DFT-PBEsol run on Ga2Ge2O7 (Fd-3m) finished: polycrystalline Poisson's ratio ν (Hill average) = 0.367, isotropic aggregate VP = 7.004 km/s, polycrystalline shear wave velocity = 3.212 km/s, θD from the mean sound velocity = 506.2 K
DFT-PBEsol run on CuMn3Ni4 (Fmm2) (remark: doubtful) finished: polycrystalline Poisson's ratio ν (Hill average) = 0.286, isotropic aggregate VP = 5.579 km/s, polycrystalline shear wave velocity = 3.057 km/s, θD from the mean sound velocity = 456.1 K
DFT-PBEsol run on Sr2AgZn (Amm2) finished: polycrystalline Poisson's ratio ν (Hill average) = 0.311, isotropic aggregate VP = 3.095 km/s, polycrystalline shear wave velocity = 1.621 km/s, θD from the mean sound velocity = 173.4 K
DFT-PBEsol run on F6ScZr (Fm-3m) finished: polycrystalline Poisson's ratio ν (Hill average) = 0.339
DFT-PBEsol run on Hf3O8Sn (P-43m) finished: polycrystalline Poisson's ratio ν (Hill average) = 0.387, isotropic aggregate VP = 5.638 km/s, polycrystalline shear wave velocity = 2.418 km/s, θD from the mean sound velocity = 367.3 K
DFT-r2SCAN run on InMg3N (Pm-3m) finished: polycrystalline Poisson's ratio ν (Hill average) = 0.234, isotropic aggregate VP = 5.983 km/s, polycrystalline shear wave velocity = 3.526 km/s, θD from the mean sound velocity = 457.0 K
DFT-PBEsol run on F6PbSr (Fm-3m) finished: polycrystalline Poisson's ratio ν (Hill average) = 0.338
DFT-PBEsol run on MoNi2Ru (Pmm2) finished: polycrystalline Poisson's ratio ν (Hill average) = 0.329, isotropic aggregate VP = 6.273 km/s, polycrystalline shear wave velocity = 3.167 km/s, θD from the mean sound velocity = 458.1 K
DFT-r2SCAN run on AlAuHf (F-43m) finished: polycrystalline Poisson's ratio ν (Hill average) = 0.288, isotropic aggregate VP = 4.539 km/s, polycrystalline shear wave velocity = 2.474 km/s, θD from the mean sound velocity = 301.6 K
GAM run on MoV4Zr (F-43m) finished: polycrystalline Poisson's ratio ν (Hill average) = 0.412, isotropic aggregate VP = 5.545 km/s, polycrystalline shear wave velocity = 2.143 km/s, θD from the mean sound velocity = 290.0 K
DFT-PBEsol run on AgTaWMo (Cmm2) finished: polycrystalline Poisson's ratio ν (Hill average) = 0.388, isotropic aggregate VP = 4.490 km/s, polycrystalline shear wave velocity = 1.919 km/s, θD from the mean sound velocity = 255.0 K
DFT-PBEsol run on O6Ra2SnZr (Fm-3m) finished: polycrystalline Poisson's ratio ν (Hill average) = 0.248, isotropic aggregate VP = 5.725 km/s, polycrystalline shear wave velocity = 3.312 km/s, θD from the mean sound velocity = 446.8 K
DFT-PBEsol run on Nb2O8TiV (Immm) finished: polycrystalline Poisson's ratio ν (Hill average) = 0.310, isotropic aggregate VP = 8.317 km/s, polycrystalline shear wave velocity = 4.363 km/s, θD from the mean sound velocity = 655.3 K
DFT-PBEsol run on ordered Cd0.5Zn0.5Rh (Fm-3m) finished: polycrystalline Poisson's ratio ν (Hill average) = 0.355, isotropic aggregate VP = 4.830 km/s, polycrystalline shear wave velocity = 2.289 km/s, θD from the mean sound velocity = 313.6 K
DFT-PBEsol run on Mo4NbTi (F-43m) finished: polycrystalline Poisson's ratio ν (Hill average) = 0.377, isotropic aggregate VP = 5.893 km/s, polycrystalline shear wave velocity = 2.622 km/s, θD from the mean sound velocity = 345.3 K
DFT-PBEsol run on PtY2Zn (Amm2) finished: polycrystalline Poisson's ratio ν (Hill average) = 0.369, isotropic aggregate VP = 3.793 km/s, polycrystalline shear wave velocity = 1.728 km/s, θD from the mean sound velocity = 207.2 K
DFT-PBEsol run on CuGaRhTi (F-43m) finished: polycrystalline Poisson's ratio ν (Hill average) = 0.406
DFT-PBEsol run on CaIn2O4 (Fd-3m) finished: polycrystalline Poisson's ratio ν (Hill average) = 0.364, isotropic aggregate VP = 5.737 km/s, polycrystalline shear wave velocity = 2.650 km/s, θD from the mean sound velocity = 367.0 K
DFT-r2SCAN run on Ta3Te (Pm-3n) finished: polycrystalline Poisson's ratio ν (Hill average) = 0.293, isotropic aggregate VP = 4.549 km/s, polycrystalline shear wave velocity = 2.460 km/s, θD from the mean sound velocity = 309.7 K
DFT-PBEsol run on SrYIr4 (F-43m) finished: polycrystalline Poisson's ratio ν (Hill average) = 0.339, isotropic aggregate VP = 4.429 km/s, polycrystalline shear wave velocity = 2.187 km/s, θD from the mean sound velocity = 278.8 K
DFT-PBEsol run on HfPd3 (Pm-3m) finished: polycrystalline Poisson's ratio ν (Hill average) = 0.299, isotropic aggregate VP = 4.996 km/s, polycrystalline shear wave velocity = 2.677 km/s, θD from the mean sound velocity = 357.7 K
DFT-r2SCAN run on Ca2PdPt (Fm-3m) finished: polycrystalline Poisson's ratio ν (Hill average) = 0.347, isotropic aggregate VP = 3.712 km/s, polycrystalline shear wave velocity = 1.796 km/s, θD from the mean sound velocity = 217.3 K
DFT-PBEsol run on WNbRuCu (P2/m) finished: polycrystalline Poisson's ratio ν (Hill average) = 0.344, isotropic aggregate VP = 5.416 km/s, polycrystalline shear wave velocity = 2.644 km/s, θD from the mean sound velocity = 362.9 K
PBE0+SOC run on half-Heusler GeIrNb finished: polycrystalline Poisson's ratio ν (Hill average) = 0.312, isotropic aggregate VP = 5.499 km/s, polycrystalline shear wave velocity = 2.875 km/s, θD from the mean sound velocity = 367.6 K
DFT-HSE06 run on Mo3Ni (Pm-3n) finished: polycrystalline Poisson's ratio ν (Hill average) = 0.318, isotropic aggregate VP = 6.484 km/s, polycrystalline shear wave velocity = 3.350 km/s, θD from the mean sound velocity = 462.0 K
DFT-PBEsol run on LuN4Zr3 (Pm-3m) finished: polycrystalline Poisson's ratio ν (Hill average) = 0.231, isotropic aggregate VP = 7.343 km/s, polycrystalline shear wave velocity = 4.343 km/s, θD from the mean sound velocity = 625.6 K
DFT-HSE06 run on Ru2Ti (Fd-3m) finished: polycrystalline Poisson's ratio ν (Hill average) = 0.397, isotropic aggregate VP = 5.992 km/s, polycrystalline shear wave velocity = 2.474 km/s, θD from the mean sound velocity = 339.2 K
PET-OMAD-S (machine-learned potential) run on CsCl-type PtSc finished: polycrystalline Poisson's ratio ν (Hill average) = 0.365, isotropic aggregate VP = 4.078 km/s, polycrystalline shear wave velocity = 1.882 km/s, θD from the mean sound velocity = 244.0 K; vs measured: Debye temperature 227 K (CsCl type, calorimetric, extrapolated to 0 K)
DFT-PBEsol run on Au2S (Pn-3m), at p = 2 GPa finished: polycrystalline Poisson's ratio ν (Hill average) = 0.493, isotropic aggregate VP = 3.051 km/s, polycrystalline shear wave velocity = 0.362 km/s, θD from the mean sound velocity = 43.09 K
DFT-PBEsol run on Ba2GaNbO6 (Fm-3m) finished: polycrystalline Poisson's ratio ν (Hill average) = 0.272, isotropic aggregate VP = 6.467 km/s, polycrystalline shear wave velocity = 3.622 km/s, θD from the mean sound velocity = 511.4 K
DFT-PBEsol run on GeV7 (Pm-3) finished: polycrystalline Poisson's ratio ν (Hill average) = 0.304, isotropic aggregate VP = 6.800 km/s, polycrystalline shear wave velocity = 3.606 km/s, θD from the mean sound velocity = 509.9 K
DFT-PBEsol run on Cd6O8Ti (Fm-3m) finished: polycrystalline Poisson's ratio ν (Hill average) = 0.351, isotropic aggregate VP = 5.215 km/s, polycrystalline shear wave velocity = 2.500 km/s, θD from the mean sound velocity = 352.2 K